First-principles data

PET-MAD-S 1.6 (machine-learned potential) predicts that C₂Ta (space group P6/mmm) (remark: doubtful: it relaxed to a cell whose proportions differ from the given one's by over 8%; without LO-TO splitting) has a highest-frequency Γ mode without LO–TO splitting of 443 1/cm.
MACE-MPA-0 (machine-learned potential) gives MgO₆RuSn₂ (space group C2/m) (remark: without LO-TO splitting) a highest-frequency Γ mode without LO–TO splitting of 517 1/cm.
MACE-MPA-0 (machine-learned potential) predicts that Ga₂N₄ScY (space group C2/m) (remark: without LO-TO splitting) has a highest-frequency Γ mode without LO–TO splitting of 559 1/cm.
CHGNet 0.3.0 (machine-learned potential) predicts that D022 Ni₃V (uniaxially strained by +0.8% along [001]) (remark: without LO-TO splitting) has a highest-frequency Γ mode without LO–TO splitting of 188 1/cm.
PET-MAD-S 1.6 (machine-learned potential) gives C₄Sn₃Ti (space group P3m1) (remark: without LO-TO splitting) a highest-frequency Γ mode without LO–TO splitting of 710 1/cm.
MACE-MPA-0 (machine-learned potential) gives Co₂Ga₃Ti₃ (space group P6̄2m) (remark: without LO-TO splitting) a highest-frequency Γ mode without LO–TO splitting of 235 1/cm.
optB86b-vdW gives beryllium sulfide (BeS) (space group P3̄m1) (at the lattice parameters of BeSe) (remark: without LO-TO splitting) a highest-frequency Γ mode without LO–TO splitting of 505 1/cm.
DFT (r2SCAN) predicts that strontium indate (SrIn₂O₄) (space group P2₁) (remark: without LO-TO splitting) has a highest-frequency Γ mode without LO–TO splitting of 649 1/cm.